[DFT-PBEsol] hexagonal Pt-Ag compound PtAg5 (10-10) surface [P-62m], 17.0 Å slab: average DOS within approximately ±0.2 eV of the Fermi level = 0.301 states/eV per atom
[DFT-PBEsol] Ti4IrAu [P4/mmm]: average DOS within approximately ±0.2 eV of the Fermi level = 0.499 states/eV per atom
[r2SCAN+D3(BJ)-ATM] tetragonal Sc-Au-Ga compound Sc4AuGa3 [P4/mmm]: average DOS within approximately ±0.2 eV of the Fermi level = 0.634 states/eV per atom
[DFT-PBEsol] Hf2Ti4In2C [I4/mmm], (101) surface, 4.9 Å film: average DOS within approximately ±0.2 eV of the Fermi level = 1.392 states/eV per atom
[N12] tetragonal Sc-Ir-Pt compound Sc2IrPt (110) surface [P4/mmm], 6.8 Å slab (remark: doubtful): average DOS within approximately ±0.2 eV of the Fermi level = 0.640 states/eV per atom
[BEEF-vdW] monoclinic CuNi3Sn2Sb (copper nickel tin antimonide) [Cm], (010) slab, 9.9 Å slab: average DOS within approximately ±0.2 eV of the Fermi level = 0.604 states/eV per atom
[DFT-r2SCAN] D019 Ni3In (10-10) surface, 13.7 Å slab: average DOS within approximately ±0.2 eV of the Fermi level = 0.859 states/eV per atom, spin polarization near E_F = -42.57 %, largest local spin magnetic moment μ_spin = 0.611 μB
[DFT (LDA)] Pt-Ag compound PtAg3, (010)-oriented film, thickness ≈ 8 Å, indexed as {110} in the underlying cubic cell (remark: doubtful): average DOS within approximately ±0.2 eV of the Fermi level = 0.292 states/eV per atom